the reaction Si2H6* → SiH3SiH2* + H* on Mo(321) precovered with 6.3 I per nm², 1.11 nm² cell / r2SCAN+rVV10//rev-vdW-DF2 (remark: the same calculation in rev-vdW-DF2 missed its lab check on clean surfaces' barriers; the layer rearranges into a higher form than its reference, and a lower one may exist; the saddle is mainly another motion than the bond's breaking) / transition-state energy relative to the gas-phase reactant: -1.75 eV
(CH3)3CNH2* → CH3C(CH2)(CH3)NH2* + H* on Ru(0001) precovered with 7.9 CO/nm², simulation cell of 1.02 nm² in the surface plane / rev-vdW-DF2 (remark: this method missed its lab check on clean surfaces' barriers; any barrier to entering the layer is left out) / transition-state energy relative to the gas-phase reactant: -1.35 eV